First-principles data

## Cl replacing Co at the Σ11 (113)[1-10] STGB in fluorite-structure CoSi2, one solute atom per 0.94 nm²
r2SCAN results
remark: not checked against measurements; the solute relaxes over 1 Å off that site
E_seg at the most stable segregation site, relative to a substitutional site in bulk CoSi2 (negative if bound): -0.91 eV